{"compound": "niobium cluster containing 4 atoms, supported on iridium(111)", "system": "unreacted with the surface", "method": "RPBE", "remark": "the same calculation in r2SCAN+rVV10 missed its lab check", "energy of the heaped or upright form relative to the flat-lying form [eV]": 1.09}
{"compound": "Nb_4/β-Si3N4(10-10), NH2 density 4.5 nm⁻², NH density 4.5 nm⁻²", "system": "unreacted with the surface", "method": "HSE06+D3(BJ)//r2SCAN+rVV10", "remark": "the same calculation in r2SCAN+rVV10 missed its lab check; may include a change of the surface itself; rests on an intact structure that is metastable against reacting with the surface; the flat form isn't level", "energy of the heaped or upright form relative to the flat-lying form [eV]": -0.45}
{"compound": "indium cluster containing 4 atoms, supported on silver(111)", "system": "unreacted with the surface", "method": "r2SCAN+rVV10", "remark": "this method missed its lab check; a larger cell may hold a lower, longer shape", "energy of the heaped or upright form relative to the flat-lying form [eV]": 0.73}
{"compound": "adsorbed Ni4 cluster on an α-cristobalite SiO2(101) slab with areal densities of 2.4 nm⁻² for OSi(CH3)3 and 2.4 nm⁻² for OH", "system": "unreacted with the surface", "method": "rev-vdW-DF2", "remark": "the same calculation in r2SCAN+rVV10 missed its lab check; may include a change of the surface itself; an atom lies within the surface; rests on an intact structure that is metastable against reacting with the surface; the flat form isn't level", "energy of the heaped or upright form relative to the flat-lying form [eV]": -0.28}
{"compound": "cluster of 4 Al atoms on the bare TaC(100) surface", "system": "unreacted with the surface", "method": "RPBE", "remark": "the same calculation in r2SCAN+rVV10 missed its lab check", "energy of the heaped or upright form relative to the flat-lying form [eV]": 0.87}
{"compound": "cluster of 4 Fe atoms on the bare RuO2(110) surface", "system": "unreacted with the surface", "method": "RPBE", "remark": "the same calculation in r2SCAN+rVV10 missed its lab check; the slab's magnetism may be an artefact", "energy of the heaped or upright form relative to the flat-lying form [eV]": 0.55}